Simulation summary

## one S atom on a free-standing hexagonal BN monolayer with one N atom and its three nearest neighbours removed and each of the 6 pore-edge atoms saturated by one H
r²SCAN+rVV10 results
remark: not checked against measurements; roughly relaxed, and needn't be a minimum or a saddle
energy relative to the gas-phase atom at the neck of the widest pore: 0.75 eV

## one Ti atom on free-standing pristine monolayer 1H-MoS2, at 6% biaxial tension
r²SCAN+rVV10 results
remark: this method missed its lab check; may not be converged; the highest hop lies on one face, not in the crossing
transition-state energy for penetration relative to the free atom: -3.18 eV
ΔETS for passing through the sheet (ref. bulk Ti): 1.69 eV

## one Cl atom on a free-standing hexagonal BN monolayer with one N atom and its three nearest neighbours removed and each of the 6 pore-edge atoms saturated by one H
RPBE-D3(0) on r²SCAN+rVV10 geometries results
remark: r2SCAN+rVV10 missed the one such barrier measured; partly strain, at r2SCAN+rVV10's lattice constant
transition-state energy for permeation relative to the free atom: 0.31 eV
saddle-point energy for passage through the sheet, referenced to ½ Cl2: 1.61 eV
penetration TS energy referenced to an adatom on the defect-free sheet: 0.93 eV